Computed values

HSE06-D3(BJ)//r2SCAN+rVV10 run on α-cristobalite SiO2(101) surface with 4.9 single silanols/nm², etch step (*O)Si(CH3)3 + H2O(g) → *OH + Si(CH3)3(OH)(g) (H2O breaking the last Si-O back bond), 1.63 nm² cell finished: calculated E_g of the thin slab before reaction, surface states included = 6.77 eV, slab HOMO energy vs. vacuum before the reaction step = -7.97 eV, pre-reaction lowest unoccupied energy level of the slab with respect to vacuum = -1.21 eV, calculated energy gap E_g of the thin slab with its surface states at the transition state = 5.81 eV, calculated electronic gap of the thin product slab (surface states included, no gas-phase products present) = 7.76 eV, highest occupied orbital energy ε_HOMO of the slab relative to E_vac (post-step, any volatile product removed) = -9.22 eV
r2SCAN+rVV10 run on Cl-terminated Si(100)-(2×1) (one Cl per dimer atom), etch step (*Si)2(*SiCl)SiCl + NH3(g) → (*Si)2(*SiCl)Si(NH2) + HCl(g) (NH3 replacing Cl), 1.18 nm² cell (remark: its k-points omit Γ, so the gap may be too wide) finished: calculated E_g of the thin slab before reaction, surface states included = 1.51 eV, calculated electronic gap of the thin product slab (surface states included, no gas-phase products present) = 1.51 eV